Calculations on the reaction Zn (adatom) + In (top layer) → Zn (top layer) + In (adatom) (an adatom's exchange into the top layer) on clean InN(11-20) (1.40 nm² cell) with RPBE//r2SCAN+rVV10 (remark: not checked against measurements) yield an E_act of 1.22 eV and a reverse barrier height E_b,rev of 1.67 eV. Calculations on the reaction O-AlMe2* → O-Al(CH2)* + CH4 (hydrogen transfer between ligands; following O-H* + AlMe3 → O-AlMe2* + CH4; the grafted Al is bonded to one O and one OH of the surface) on α-cristobalite SiO2(101) terminated by 4.9 non-geminal single silanol groups per nm² (slab model with a 1.63 nm² lateral cell) with ωB97M-V//r2SCAN+rVV10 (remark: not checked against measurements; a lower path may exist) yield an E_act of 3.43 eV. With RPBE//r2SCAN+rVV10, we obtain for the reaction Ge2H5* → GeH* + GeH4(g) (elimination from an adsorbed fragment; the group's GeH3 leaves with one of its own H atoms) at the two atoms of one dimer (Si-Ge2H5 and Si-H) on otherwise H-covered Si(001)-2×1 (2.36 nm² cell) (remark: not checked against measurements; the saddle covers only part of the step) an activation barrier from the start of the path of 1.39 eV, a reverse barrier from an intermediate of 0.22 eV and an overall energy barrier including desorption (largest rise from any state to a later one) of 1.55 eV. With r2SCAN on r2SCAN+rVV10 geometries, we obtain for the reaction Si-O + HBr → Si-Br + H-O of one molecule with one Si-O bond in Si27C18O45H54 supercell representing low-k OSG (SiCOH) with 2 terminal methyls per 3 Si (for the bond that gave the lowest TS in the search) (remark: barely checked against measurements; the glass is a bond-switching model; probably about 0.2 eV too low, to judge by coupled cluster on molecules) an activation energy relative to the molecule's lowest-energy state next to the bond of 0.86 eV. With ωB97M-V//r2SCAN+rVV10, we obtain for the reaction O-H* + SiMe2(tBu)(NMe2) → O-SiMe2(tBu)* + HNMe2 (SiMe2(tBu)(NMe2) = (tert-butyl)(dimethylamino)dimethylsilane) on amorphous HfO2 with 6.7 OH per 100 Å² of surface (1.19 nm² of surface per supercell) (remark: r2SCAN+rVV10 missed its lab check on barriers; one patch of a glass that a learned potential made) an E_a from the adsorbed state of 1.30 eV and a TS energy relative to separated reactants of 0.07 eV. With r2SCAN+rVV10, we obtain for the reaction N-AlEt2* + NH3 → N-AlEt(NH2)* + C2H6 (co-reactant's ligand exchange; following N-H* + AlEt3 → N-AlEt2* + C2H6; the grafted Al is bonded to one N and two NH2 of the surface) on β-phase Si3N4(0001) with surface group densities of 6.0 nm⁻² (NH2) and 6.0 nm⁻² (NH) (slab model with a 1.50 nm² lateral cell) (remark: this method missed its lab check on barriers; a higher saddle may lie on the way; a lower path may exist) an activation barrier from the adsorbed state of 1.67 eV, a transition state energy with respect to the isolated reactants of 1.32 eV and a backward barrier from the adsorbed products of 2.57 eV. Calculations on the reaction NH3(g) → NH2* + H* (dissociative adsorption) at two neighbouring atoms of a step's edge (bare C and bare C) on bilayer-stepped 4H-SiC(0001), otherwise H-saturated (slab model with a 2.62 nm² lateral cell) with ωB97M-V//r2SCAN+rVV10 (remark: r2SCAN+rVV10 missed its lab check on barriers; a spin crossing wasn't calculated) yield an activation barrier from the adsorbed state of 0.32 eV, a transition state energy with respect to the isolated reactants of -1.20 eV and a reverse barrier height E_b,rev of 1.95 eV. Calculations on the reaction N2H4(g) → N2H3* + H* (dissociative adsorption; N2H3 goes to the Ga atom and H to the N atom) at two bonded surface atoms (bare Ga and bare N) on adsorbate-free GaN(10-10) (slab model with a 1.32 nm² lateral cell) with ωB97M-V//r2SCAN+rVV10 (remark: r2SCAN+rVV10 missed its lab check on barriers) yield an activation barrier from the adsorbed state of 0.70 eV, a transition state energy with respect to the isolated reactants of -1.41 eV and a reverse barrier height E_b,rev of 1.77 eV. Calculations on the reaction Ru(chd)(CO)3 → Ru(chd)(CO)2* + CO (Ru(chd)(CO)3 = tricarbonyl(1,3-cyclohexadiene)ruthenium) on amorphous Ta2O5 with 4.7 OH per 100 Å² of surface (1.27 nm² of surface per supercell) with HSE06-D3(BJ)//r2SCAN+rVV10 (remark: r2SCAN+rVV10 missed its lab check on barriers; a lower path may exist; one patch of a glass that a learned potential made; the slab has a lower form) yield an E_a from the adsorbed state of 1.66 eV and a TS energy relative to separated reactants of 0.37 eV. With RPBE//r2SCAN+rVV10, we obtain for the reaction O-H* + GaEt3 → O-GaEt2* + C2H6 (first ligand exchange) on hydroxylated bixbyite In2O3(111), with 3.4 bridging OH per nm² (1.78 nm² cell) (remark: r2SCAN+rVV10 missed its lab check on barriers) an activation barrier from the adsorbed state of 0.67 eV, a transition state energy with respect to the isolated reactants of 0.84 eV, a backward barrier from the adsorbed products of 1.73 eV and an overall energy barrier including desorption (largest rise from any state to a later one) of 0.84 eV. Calculations on the reaction O-H* + MoCl5 → O-MoCl4* + HCl on H/O/TiN(111) with a full O layer on the next-layer N sites and an H:O ratio of 1:3, H sitting on O (0.93 nm² of surface per supercell) with r2SCAN+rVV10 (remark: this method missed its lab check on barriers; includes a rearrangement of the surface; the saddle may be that of another motion) yield an E_a from the adsorbed state of 0.96 eV. Calculations on the reaction PH3(g) + H* → PH2* + H2(g) (exchange with a surface group; the two bonds swap partners) at a surface Ge atom next to Si on H-passivated Si(001)-(2×1) (slab model with a 2.36 nm² lateral cell) with ωB97M-V//r2SCAN+rVV10 (remark: not checked against measurements) yield an activation barrier from the adsorbed state of 2.61 eV, a transition state energy with respect to the isolated reactants of 2.33 eV, a backward barrier from the adsorbed products of 2.61 eV and an overall energy barrier including desorption (largest rise from any state to a later one) of 2.61 eV. Calculations on the reaction Sb (adatom) + Si (top layer) → Sb (top layer) + Si (adatom) (an adatom's exchange into the top layer) on 2×1-reconstructed clean Si(001) (slab model with a 2.36 nm² lateral cell) with rev-vdW-DF2//r2SCAN+rVV10 (remark: not checked against measurements; a bare dimer is flat rather than buckled in some state; its electronic state is in doubt; other bonds change too) yield an E_act of 1.49 eV and a reverse barrier height E_b,rev of 1.38 eV. With RPBE//r2SCAN+rVV10, we obtain for the reaction SiCl2(g) + H* → SiHCl2* (insertion in a surface bond) at a surface Si atom on hydrogen-terminated Si(001)-2×1 surface with one phosphorus atom just beneath the reaction site (slab model with a 2.36 nm² lateral cell) (remark: not checked against measurements; a barrierless path may exist; its electronic state is in doubt; other bonds change too) an activation barrier from the start of the path of 0.41 eV, a transition state energy with respect to the isolated reactants of 0.10 eV and a reverse barrier height E_b,rev of 1.10 eV. With RPBE//r2SCAN+rVV10, we obtain for the reaction O-H* + (O)2AlMe* → (O)3Al* + CH4 (later ligand exchange; following O-H* + AlMe3 → O-AlMe2* + CH4 and then O-H* + O-AlMe2* → (O)2AlMe* + CH4; the grafted Al is bonded to one Al, two O and one OH of the surface) on hydroxylated α-Al2O3(0001), with 15.3 bridging OH per nm² (1.37 nm² cell) (remark: r2SCAN+rVV10 missed its lab check on barriers) an E_act of 2.22 eV. Calculations on the reaction C4H9S* → C4H8 + SH* at a full inhibitor layer of butanethiol (bound by BuSH + OH* → C4H9S* + H2O; 4.1 per nm²) on amorphous MoO3 with 4.1 OH per nm² (a model of molybdenum's native oxide) (1.46 nm² cell) with HSE06-D3(BJ)//r2SCAN+rVV10 (remark: r2SCAN+rVV10 missed its lab check on layers' densities and losses; its electronic state is in doubt; may be too low, as electrons probably enter the slab's coarsely sampled conduction band; one patch of a glass that a learned potential made) yield a ΔE‡ of 2.16 eV, an energy of reaction to the adsorbed products of 1.09 eV, an energy of reaction to the separated products of 1.76 eV and a desorption energy E_des of the gas-phase product of 0.68 eV. With rev-vdW-DF2//r2SCAN+rVV10, we obtain for the reaction SnH3* → SnH* + H2(g) (elimination from an adsorbed fragment; the group's H leaves with one of its own H atoms) at two bonded surface atoms (Ge-SnH3 and Ge-H) on otherwise H-covered Ge(110) (1.36 nm² cell) (remark: not checked against measurements; a higher saddle may lie on the way; the surface rearranged as it relaxed) an E_act of 1.28 eV and a backward barrier from the adsorbed products of 1.15 eV. With rev-vdW-DF2//r2SCAN+rVV10, we obtain for the reaction Sn (second layer) + Si (top layer) → Sn (top layer) + Si (second layer) (direct exchange between the top two layers; the two bonded atoms swap places directly, with no adatom or vacancy to help) on clean Si(001)-2×1, strained by +3.0% in its plane (2.51 nm² cell) (remark: not checked against measurements) an E_act of 1.13 eV and a reverse barrier height E_b,rev of 1.63 eV. Calculations on the etch step *WO2 + *F → WO2F(g) (the W is an adatom, and takes F from the terrace) on W(110) bearing 0.9 terrace F per nm² (periodic surface cell, 1.13 nm² in area) with rev-vdW-DF2//r2SCAN+rVV10 (remark: not checked against measurements; a higher saddle may lie on the way) yield an E_act of 0.85 eV and a backward barrier from the adsorbed product state of 1.01 eV. With PBE0-D3(BJ) on r2SCAN+rVV10 geometries, we obtain for the reaction Hf-O + NH3 → Hf-NH2 + H-O of one molecule with one Hf-O bond in amorphous HfSiO4 (at one 2.16 Å bond picked as typical, with the attacked Hf bonded to 7 O, and the leaving O to 3 Hf at angles of 90° and 147° to the bond) (remark: barely checked against measurements; a learned potential made the glass; other bonds change too; probably about 0.2 eV too low, to judge by coupled cluster on molecules; the search is unsure in glasses with a metal; includes the molecule's move from another atom, where it may react more easily; the attacked bond doesn't fully break) an activation energy relative to the molecule's lowest-energy state next to the bond of 2.04 eV. Calculations on the reaction Ru(CO)3(tmm·H)* + H2 → Ru(CO)2(tmm·H)(H2)* + CO on hydroxylated monoclinic ZrO2(-111), with 4.5 bridging OH per nm², carrying the product of O-H* + Ru(tmm)(CO)3 → O-Ru(CO)3(tmm·H)* (1.33 nm² of surface per supercell) with optB88-vdW//r2SCAN+rVV10 (remark: not checked against measurements; a lower path may exist; the ligand could probably leave far faster unaided) yield an E_a from the adsorbed state of 0.92 eV and a TS energy relative to separated reactants of 0.76 eV. Calculations on the etch step *Cu + *H → CuH(g) (the Cu is an adatom, and takes H from the terrace) on Cu(111) bearing 1.1 terrace H per nm² (periodic surface cell, 0.88 nm² in area) with RPBE//r2SCAN+rVV10 (remark: not checked against measurements; a higher saddle may lie on the way) yield an E_act of 0.24 eV and an overall barrier including desorption (largest rise from any state to a later one) of 1.77 eV. With RPBE//r2SCAN+rVV10, we obtain for the reaction aniline → C6H6N* + H* (by C-H scission) on clean NiAl(110) (0.92 nm² of surface per supercell) (remark: r2SCAN+rVV10 missed its lab check on barriers) an E_a from the adsorbed state of 1.35 eV and a TS energy relative to separated reactants of 1.34 eV. Calculations on the reaction Mo(MeCp)(CO)2(NO) → O* + C8H7MoNO2* (Mo(MeCp)(CO)2(NO) = dicarbonyl(methylcyclopentadienyl)(nitrosyl)molybdenum) on clean C54-TiSi2(001) (1.57 nm² of surface per supercell) with RPBE//r2SCAN+rVV10 (remark: r2SCAN+rVV10 missed its lab check on barriers; other bonds change too; the adsorbed molecule has a nearly broken bond; the slab has a lower form) yield an E_a from the adsorbed state of 0.16 eV.